{"compound": "rock-salt NbC", "space_group": "Fm-3m", "method": "vdW-DF2", "electronic density of states near the Fermi level (within about 0.2 eV) [states/eV per atom]": 0.408, "average electron speed at the Fermi level [10⁵ m/s]": 7.389}
{"compound": "SrMg6Al2", "space_group": "P4/mmm", "method": "LDA", "remark": "doubtful", "electronic density of states near the Fermi level (within about 0.2 eV) [states/eV per atom]": 0.401}
{"compound": "1T-niobium disulphide", "system": "+2.4% uniaxial strain parallel to [1-100]", "method": "HSE06+D3(BJ)", "electronic density of states near the Fermi level (within about 0.2 eV) [states/eV per atom]": 0.477, "average electron speed at the Fermi level [10⁵ m/s]": 5.857}
{"compound": "tetragonal Sc5Sb4Se", "space_group": "I4/m", "system": "keeping the Sc5Sb4Te lattice", "method": "HSEsol", "electronic density of states near the Fermi level (within about 0.2 eV) [states/eV per atom]": 0.211}
{"compound": "La5OsSe4", "space_group": "I4/m", "method": "rMS-RPBEl", "electronic density of states near the Fermi level (within about 0.2 eV) [states/eV per atom]": 0.824}
{"compound": "orthorhombic Co5Ni3", "space_group": "Cmmm", "system": "+0.75% uniaxial strain parallel to [100]", "method": "GGA-PBEsol", "electronic density of states near the Fermi level (within about 0.2 eV) [states/eV per atom]": 1.101, "spin polarization near EF [%]": -72.18, "largest local spin magnetic moment μ_spin [μB]": 1.640, "strain energy [meV per atom]": 0.352, "σ (uniaxial, tension positive) [GPa]": 1.382}
{"compound": "cubic BaNbS3", "space_group": "Pm-3m", "system": "+0.5% biaxial strain parallel to (001)", "method": "r²SCAN", "electronic density of states near the Fermi level (within about 0.2 eV) [states/eV per atom]": 0.282, "strain energy [meV per atom]": 0.551, "mean in-plane stress σ∥ (positive = tensile) [GPa]": 0.800}
{"compound": "NbGe", "space_group": "Immm", "method": "MS2", "electronic density of states near the Fermi level (within about 0.2 eV) [states/eV per atom]": 0.276, "average electron speed at the Fermi level [10⁵ m/s]": 3.397}
{"compound": "cubic ZrRuCo4", "space_group": "F-43m", "system": "+2% biaxial strain parallel to (001)", "method": "BEEF-vdW", "electronic density of states near the Fermi level (within about 0.2 eV) [states/eV per atom]": 1.107, "spin polarization near EF [%]": -61.54, "largest local spin magnetic moment μ_spin [μB]": 1.502}
{"compound": "cubic TaRu2In", "space_group": "Fm-3m", "system": "shear strain of +6.75% between the [110] and [001] directions", "method": "HSE", "remark": "doubtful: the average over energy may be far from the value at the Fermi level itself, and can even change the other way", "electronic density of states near the Fermi level (within about 0.2 eV) [states/eV per atom]": 0.033}
{"compound": "monoclinic NbW2S5Te", "space_group": "Cm", "system": "-1% biaxial strain parallel to (010)", "method": "GFN1-xTB (tight binding)", "electronic density of states near the Fermi level (within about 0.2 eV) [states/eV per atom]": 0.728, "strain energy [meV per atom]": 1.387, "mean in-plane stress σ∥ (positive = tensile) [GPa]": -1.328}
{"compound": "tetragonal YCo2Si2", "space_group": "I4/mmm", "system": "P = 5 GPa", "method": "vdW-DF-C09", "electronic density of states near the Fermi level (within about 0.2 eV) [states/eV per atom]": 0.571}